Calculated properties

Task: estimate the mBJ result for Co$_2$NbTaSiGe (I-4, No. 82) (remark: doubtful).
Answer: hole effective mass m$_h$* harmonically averaged over directions 0.586 m_0

Q: What does AM05 give for Cd$_2$MgBeTe$_3$Se (Cm, No. 8)?
A: The hole effective mass m$_h$* harmonically averaged over directions is 0.317 m_0 and the ΔH$_{mix}$ relative to BeMgCd$_2$Te$_4$ (P-42m) and BeMgCd$_2$Se$_4$ (P-42m) is 12.12 meV/atom.

Q: What does DFT (PBEsol) give for Zn$_3$STe$_2$ (P6$_3$mc, No. 186)?
A: The hole effective mass m$_h$* harmonically averaged over directions is 0.218 m_0, the G$_{VRH}$ is 25.12 GPa, the Young's modulus E in the Hill approximation is 65.54 GPa, the elastic stiffness constant C$_{11}$ is 89.82 GPa and the elastic stiffness constant C$_{12}$ is 40.56 GPa.

Task: estimate the r2SCAN meta-GGA result for MgGeN2 (P63/mmc).
Answer: hole effective mass m$_h$* harmonically averaged over directions 1.079 m_0

Task: estimate the DFT-LDA result for Pt$_3$Cs$_2$Te$_4$ (Fmmm, No. 69).
Answer: hole effective mass m$_h$* harmonically averaged over directions 0.375 m_0

Q: What does WC give for InGa$_3$P$_3$Sb (Amm2, No. 38) (remark: doubtful: the gap is so narrow that the bands may be inverted)?
A: The hole effective mass m$_h$* harmonically averaged over directions is 0.107 m_0.

Q: What does TASK give for NaBTiO4 (I-4) (remark: doubtful)?
A: The hole effective mass m$_h$* harmonically averaged over directions is 3.396 m_0.

Q: What does DFT-LDA give for Al2In2AsSb3 (C2)?
A: The hole effective mass m$_h$* harmonically averaged over directions is 0.092 m_0, the Γ-point frequency of the computational cell's topmost phonon branch is 333.4 cm^-1 and the ΔH$_{mix}$ relative to In$_4$AsSb$_3$ (I-42m) and Al$_4$AsSb$_3$ (I-42m) is 0.755 meV/atom.

Q: What does MN15-L give for RhLiCs$_2$Br$_6$ (P-3m1, No. 164) (remark: doubtful)?
A: The hole effective mass m$_h$* harmonically averaged over directions is 2.947 m_0.

Q: What does rMS-RPBEl give for ThLi$_2$Rb$_2$O$_4$ (C2/m, No. 12) (remark: doubtful)?
A: The hole effective mass m$_h$* harmonically averaged over directions is 3.286 m_0.

Q: What does r2SCAN+rVV10+SOC give for In4AlAs5 (R3m)?
A: The hole effective mass m$_h$* harmonically averaged over directions is 0.070 m_0.

Task: estimate the DFT (PBEsol) result for ZnBe$_3$Se$_3$Te (Pm, No. 6).
Answer: hole effective mass m$_h$* harmonically averaged over directions 0.337 m_0, G$_{VRH}$ 40.18 GPa, Young's modulus E in the Hill approximation 100.9 GPa, Hill-averaged Poisson ratio 0.255 and aggregate compressional wave velocity V$_P$ 5.013 km s⁻¹

Task: estimate the DFT-LDA result for Pd$_3$Ti$_2$ZrSi$_3$ (P3m1, No. 156).
Answer: hole effective mass m$_h$* harmonically averaged over directions 0.831 m_0

Q: What does DFT (PBEsol) give for Al$_4$PAsSb$_2$ (Cm, No. 8)?
A: The hole effective mass m$_h$* harmonically averaged over directions is 0.213 m_0, the G$_{VRH}$ is 34.19 GPa, the Young's modulus E in the Hill approximation is 86.89 GPa, the Γ-point frequency of the computational cell's topmost phonon branch is 406.9 cm^-1, the Hill-averaged Poisson ratio is 0.271 and the hardness (Vickers, empirical estimate) is 5.162 GPa.

Task: estimate the DFT (PBEsol) result for Bi$_2$SrS$_4$ (Cmcm, No. 63) (remark: doubtful).
Answer: hole effective mass m$_h$* harmonically averaged over directions 0.326 m_0

Task: estimate the MGGAC result for Hf2PbGeO8 (Cmmm).
Answer: hole effective mass m$_h$* harmonically averaged over directions 1.905 m_0

Task: estimate the SCAN+rVV10 result for Al2CO (R-3m).
Answer: hole effective mass m$_h$* harmonically averaged over directions 0.620 m_0

Task: estimate the r2SCAN meta-GGA result for InBaGeH (P3m1, No. 156).
Answer: hole effective mass m$_h$* harmonically averaged over directions 0.120 m_0

Task: estimate the HISS result for AlIn$_4$P$_5$ (Imm2, No. 44).
Answer: hole effective mass m$_h$* harmonically averaged over directions 0.266 m_0

Task: estimate the r2SCAN meta-GGA result for ZnAuCsTe$_2$ (Cmme, No. 67).
Answer: hole effective mass m$_h$* harmonically averaged over directions 0.568 m_0

Q: What does SOGGA give for SnAg$_2$MgS$_4$ (P-42m, No. 111)?
A: The hole effective mass m$_h$* harmonically averaged over directions is 0.288 m_0, the G$_{VRH}$ is 14.80 GPa, the Young's modulus E in the Hill approximation is 41.17 GPa, the elastic stiffness constant C$_{11}$ is 73.76 GPa and the elastic stiffness constant C$_{12}$ is 57.78 GPa.

Task: estimate the HSE06 hybrid DFT result for ZnAg$_2$SiS$_2$Se$_2$ (Fmm2, No. 42).
Answer: hole effective mass m$_h$* harmonically averaged over directions 0.706 m_0

Task: estimate the HISS result for SnPb$_2$SSe$_2$ (P-3m1, No. 164) (remark: doubtful).
Answer: hole effective mass m$_h$* harmonically averaged over directions 0.104 m_0

Q: What does r2SCAN+D3(BJ)-ATM give for LiIrTe2 (P-3m1) (remark: doubtful: the gap is so narrow that the bands may be inverted)?
A: The hole effective mass m$_h$* harmonically averaged over directions is 0.317 m_0.

Task: estimate the mBEEF result for VCsOBr$_2$Cl$_2$ (C2, No. 5) (remark: doubtful).
Answer: hole effective mass m$_h$* harmonically averaged over directions 3.453 m_0

Task: estimate the HLE17 result for GaAgP$_2$Se$_6$ (C2, No. 5).
Answer: hole effective mass m$_h$* harmonically averaged over directions 0.825 m_0

Task: estimate the LMBJ result for ZnCdMgSe$_3$ (R3m, No. 160).
Answer: hole effective mass m$_h$* harmonically averaged over directions 0.559 m_0

Task: estimate the HISS result for Ga4AgCuAs2S4 (C222, No. 21).
Answer: hole effective mass m$_h$* harmonically averaged over directions 0.331 m_0 and ΔH$_{mix}$ relative to CuGa$_2$AsS$_2$ (I-4m2) and AgGa$_2$AsS$_2$ (I-4m2) 8.267 meV/atom

Task: estimate the r2SCAN meta-GGA result for NaF$_3$ (R-3m, No. 166) (remark: doubtful).
Answer: hole effective mass m$_h$* harmonically averaged over directions 4.247 m_0

Q: What does TPSS give for AlGa$_3$AsSb$_3$ (Pmm2, No. 25) (remark: doubtful: the gap is so narrow that the bands may be inverted)?
A: The hole effective mass m$_h$* harmonically averaged over directions is 0.059 m_0.

Q: What does WC give for Cd$_2$CaCs$_2$Te$_4$ (C2/m, No. 12)?
A: The hole effective mass m$_h$* harmonically averaged over directions is 0.457 m_0.

Task: estimate the r2SCAN meta-GGA result for SnCoNa$_2$O$_4$ (P2/m, No. 10) (remark: doubtful).
Answer: hole effective mass m$_h$* harmonically averaged over directions 9.223 m_0